| Crystal | Symmetry | Functional | E$_C$ − E$_F$ at the n-type doping limit [eV] | p-type dopability limit above the valence band edge [eV] | Lower of the two doping limits, each measured into the gap from its band edge [eV] |
|---|---|---|---|---|---|
| ZnBe$_2$Te$_3$ | Cc | the study of doping limits (r²SCAN+rVV10, against HSE06's band edges) | 0.86 | -0.84 | -0.84 |